First-principles data

We ran r2SCAN meta-GGA on Pd4InSi (Pnma) and found that its nearest neighbours (Pd–Si) is 2.40 Å and its nearest neighbours (Pd–In) is 2.64 Å.
When C8H6N3NaO2 (C2/c) is calculated with r2SCAN+rVV10, the nearest neighbours (C–H) is 1.08 Å, the nearest neighbours (C–O) is 1.25 Å, the nearest neighbours (N–N) is 1.30 Å, the nearest neighbours (C–N) is 1.35 Å and the nearest neighbours (Na–O) is 2.24 Å.
When CaYCr2O8 (F222) is calculated with r2SCAN+U, the nearest neighbours (Cr–O) is 1.64 Å, the nearest neighbours (Y–O) is 2.30 Å and the nearest neighbours (Ca–O) is 2.36 Å.
We ran r2SCAN meta-GGA on TiCo4Rh (F-43m) and found that its nearest neighbours (Co–Co) is 2.34 Å, its nearest neighbours (Co–Rh) is 2.75 Å and its nearest neighbours (Ti–Co) is 2.75 Å.
When MnRh3In2 (Cmmm) is calculated with r2SCAN meta-GGA, the nearest neighbours (Mn–Rh) is 2.66 Å and the nearest neighbours (Rh–In) is 2.72 Å.
When YSc(AsO4)2 (I-4m2) is calculated with r2SCAN meta-GGA, the nearest neighbours (As–O) is 1.68 Å, the nearest neighbours (Sc–O) is 2.21 Å and the nearest neighbours (Y–O) is 2.26 Å.
When NaHoWO4(SeO4) (I-4) is calculated with r2SCAN meta-GGA, the nearest neighbours (Se–O) is 1.65 Å, the nearest neighbours (W–O) is 1.79 Å, the nearest neighbours (Ho–O) is 2.31 Å and the nearest neighbours (Na–O) is 2.45 Å.
We ran r2SCAN meta-GGA on TlC3H2S (P-1) and found that its nearest neighbours (C–H) is 1.08 Å, its nearest neighbours (C–C) is 1.39 Å, its nearest neighbours (C–S) is 1.76 Å and its nearest neighbours (Tl–S) is 3.01 Å.
When CaYbCu2Sb2 (P-3m1) is calculated with r2SCAN meta-GGA, the nearest neighbours (Cu–Sb) is 2.56 Å, the nearest neighbours (Yb–Cu) is 3.17 Å and the nearest neighbours (Ca–Sb) is 3.28 Å.
When Yb3Co (Pnma) is calculated with r2SCAN meta-GGA, the nearest neighbours (Yb–Co) is 2.76 Å.
We ran r2SCAN+U on CoAlO3 (R-3) and found that its nearest neighbours (Al–O) is 1.85 Å and its nearest neighbours (Co–O) is 1.91 Å.
When YZn2Ga2 (I4/mmm) is calculated with r2SCAN meta-GGA, the nearest neighbours (Zn–Zn) is 2.36 Å, the nearest neighbours (Zn–Ga) is 2.54 Å and the nearest neighbours (Y–Zn) is 3.12 Å.
When V3(P2O7)2 (P-1) is calculated with r2SCAN+U+rVV10, the nearest neighbours (P–O) is 1.46 Å and the nearest neighbours (V–O) is 1.85 Å.
We ran r2SCAN meta-GGA on Ni8PtP2 (Cm) and found that its nearest neighbours (Ni–P) is 2.19 Å and its nearest neighbours (Ni–Pt) is 2.50 Å.
When Y3ZnAl3Ge2 (P-62m) is calculated with r2SCAN meta-GGA, the nearest neighbours (Zn–Al) is 2.67 Å, the nearest neighbours (Al–Ge) is 2.75 Å and the nearest neighbours (Y–Zn) is 2.83 Å.
We ran r2SCAN+rVV10 on CaNi4Bi12 (Im-3) and found that its nearest neighbours (Ni–Bi) is 2.66 Å and its nearest neighbours (Ca–Bi) is 3.54 Å.
When SrCoSbO5 (C2/c) is calculated with r2SCAN+U, the nearest neighbours (Co–O) is 1.86 Å, the nearest neighbours (Sb–O) is 1.96 Å and the nearest neighbours (Sr–O) is 2.46 Å.
We ran r2SCAN meta-GGA on Hf5TaCo6 (Immm) and found that its nearest neighbours (Ta–Co) is 2.68 Å and its nearest neighbours (Hf–Co) is 2.70 Å.
We ran r2SCAN meta-GGA on Ba7Pd2In2 (Cmmm) and found that its nearest neighbours (In–In) is 2.90 Å and its nearest neighbours (Ba–Pd) is 3.13 Å.
We ran r2SCAN+rVV10 on Cs3La2CeS6 (C2/m) and found that its nearest neighbours (Ce–S) is 2.89 Å, its nearest neighbours (La–S) is 2.91 Å and its nearest neighbours (Cs–S) is 3.51 Å.
When Mg14InAl (P4/mmm) is calculated with r2SCAN meta-GGA, the nearest neighbours (Mg–Al) is 3.09 Å, the nearest neighbours (Mg–Mg) is 3.11 Å and the nearest neighbours (Mg–In) is 3.13 Å.
We ran r2SCAN+U on CaBiFe2O6 (I4mm) and found that its nearest neighbours (Fe–O) is 1.82 Å, its nearest neighbours (Bi–O) is 2.29 Å and its nearest neighbours (Ca–O) is 2.50 Å.
We ran r2SCAN meta-GGA on LaYMgZn (F-43m) and found that its nearest neighbours (La–Zn) is 3.27 Å and its nearest neighbours (Y–Mg) is 3.27 Å.
We ran r2SCAN meta-GGA on Fe3Ni7Pd2 (C2/m) and found that its nearest neighbours (Fe–Ni) is 2.42 Å and its nearest neighbours (Ni–Pd) is 2.54 Å.
We ran r2SCAN meta-GGA on La4IrPd2 (C2/m) and found that its nearest neighbours (La–Ir) is 2.86 Å and its nearest neighbours (La–Pd) is 3.03 Å.
When La5Rh2Ag2 (Cmce) is calculated with r2SCAN meta-GGA, the nearest neighbours (La–Rh) is 2.94 Å and the nearest neighbours (La–Ag) is 3.22 Å.
When TlAgMnBr4 (P21/m) is calculated with r2SCAN+U+rVV10, the nearest neighbours (Mn–Br) is 2.48 Å, the nearest neighbours (Ag–Br) is 2.66 Å and the nearest neighbours (Tl–Br) is 3.26 Å.
When Sc4W2Al3C3 (C2/c) is calculated with r2SCAN meta-GGA, the nearest neighbours (W–C) is 2.08 Å, the nearest neighbours (Sc–C) is 2.27 Å and the nearest neighbours (Al–Al) is 2.68 Å.
We ran r2SCAN meta-GGA on Y4Pd3Ga (Pmm2) and found that its nearest neighbours (Pd–Ga) is 2.81 Å, its nearest neighbours (Pd–Pd) is 2.87 Å and its nearest neighbours (Y–Pd) is 2.90 Å.
We ran r2SCAN meta-GGA on Ca6N2Se3 (R-3c) and found that its nearest neighbours (Ca–N) is 2.34 Å and its nearest neighbours (Ca–Se) is 3.02 Å.
When NaGe2O2(AsO4) (C2/c) is calculated with r2SCAN meta-GGA, the nearest neighbours (Ge–O) is 1.72 Å, the nearest neighbours (As–O) is 1.82 Å and the nearest neighbours (Na–O) is 2.24 Å.
We ran r2SCAN meta-GGA on Nb12MnAl3 (Pmmm) and found that its nearest neighbours (Nb–Nb) is 2.51 Å, its nearest neighbours (Nb–Al) is 2.87 Å and its nearest neighbours (Nb–Mn) is 2.87 Å.